First-principles data

Within DFT-PBEsol, In4Ga2P3Sb3 (Cm) (-0.8% biaxial strain in the (001) plane) is found to have a distance from Ga to its farthest first-shell neighbor of 2.670 Å and an out-of-plane strain normal to (001) of 0.700 %.
Within DFT-r2SCAN, WTiRu2O8 (P2/m) is found to have a computed E_g of 0.00 eV.
MoFeB (P-62m) was studied in DFT-PBEsol, where its average volume per atom equals 10.1 Å³/atom.
Within DFT-PBEsol, Zr2Rh4AlSb (R-3m) ((0001) plane strained biaxially by +2%, remaining dimensions unchanged) is found to have a computed E_g of 0.00 eV.